Calculations on the Lu_Mg defect (6-fold site) in trigonal Mg₃Nb₆O₁₁ (P3̄m1) (1/6 substitution) with N12 (remark: doubtful: it includes the strain energy of another functional's geometry) yield a substitution energy E_sub of -0.39 eV.
Calculations on the N_O defect in orthorhombic MgHOF (Pnma) (1/8 substitution) with DFT-r2SCAN yield a substitution energy E_sub of 5.31 eV.
With DFT-PBEsol, we obtain for the Pd_Cu defect in tetragonal Hf₃Co₂Cu (P4/mmm) (1/4 substitution) (remark: doubtful: the cells may be in different spin or electronic states, so their differences needn't come from the stated change) a substitution energy E_sub of -0.95 eV.
With DFT-PBEsol, we obtain for the Te_As defect in orthorhombic Al₄PAs₂Sb (Amm2) (1/12 substitution) (remark: doubtful) a substitution energy E_sub of 0.74 eV.
Calculations on the Ta_W defect in cubic Ra₂ScWO₆ (Fm3̄m) (1/4 substitution) with BEEF-vdW (remark: doubtful: it includes the strain energy of another functional's geometry) yield a substitution energy E_sub of -3.15 eV.
Calculations on the Co_Si defect in cubic Fe₂Al₃Si (Fd3̄m) (1/4 substitution) with DFT-r2SCAN (remark: doubtful) yield a substitution energy E_sub of 0.98 eV.
Calculations on S substituting for O (4-fold site) in HgWO4 (C2/c) (1 in 16) with DFT-r2SCAN yield a substitution energy E_sub of 2.54 eV.
With TM, we obtain for the Cu_Ni defect in tetragonal NbNi₂Si₂ (I4/mmm) (1/10 substitution) (remark: doubtful: it includes the strain energy of another functional's geometry) a substitution energy E_sub of 0.78 eV.